{"formula": "CdAu₂SiSe₃Te", "sg": "Cm, #8", "xc": "v2-sregTM", "directionally averaged hole effective mass (harmonic mean) [m0]": 0.448}
{"formula": "rubidium tantalum fluoride RbTaF₆", "sg": "Fm3̄m, #225", "xc": "GGA-PBEsol", "VRH Poisson's ratio": 0.342}
{"formula": "Y-Sc-Pt-Pd compound Y₂ScPt₆Pd₃", "sg": "C2/m, #12", "case": "+1.5% biaxial strain in the (010) plane", "xc": "SOGGA11", "cell volume per atom [A^3/atom]": 17.1}
{"formula": "θ-Al2O3", "sg": "C2/m", "case": "+1.6% uniaxial strain along [100]", "xc": "r2SCAN meta-GGA", "strain-induced change in total energy [meV per atom]": 1.500, "uniaxial tensile stress (negative in compression) [GPa]": 3.477}